Computed values

PBEsol run on Pd (Fm-3m), +1.5% biaxial strain in the (111) plane, other dimensions held finished: in-plane ρλ product = 4.261 10⁻¹⁶ Ω m², product of resistivity and electron mean free path along the c direction = 3.792 10⁻¹⁶ Ω m², energy difference ΔE with respect to the unstrained lattice = 9.044 meV per atom, average in-plane stress (σ_xx + σ_yy)/2 (tensile > 0) = 6.204 GPa
PBEsol run on AlCu2Ti (P4/mmm) finished: in-plane ρλ product = 11.84 10⁻¹⁶ Ω m², product of resistivity and electron mean free path along the c direction = 5.401 10⁻¹⁶ Ω m²
BEEF-vdW run on AlW2 (P-3m1) finished: in-plane ρλ product = 8.519 10⁻¹⁶ Ω m², product of resistivity and electron mean free path along the c direction = 11.81 10⁻¹⁶ Ω m²
r2SCAN run on CuPtRhNb (I-4m2) finished: in-plane ρλ product = 14.27 10⁻¹⁶ Ω m², product of resistivity and electron mean free path along the c direction = 7.987 10⁻¹⁶ Ω m²
r2SCAN run on ZrScY (I4mm) finished: in-plane ρλ product = 9.648 10⁻¹⁶ Ω m², product of resistivity and electron mean free path along the c direction = 17.34 10⁻¹⁶ Ω m²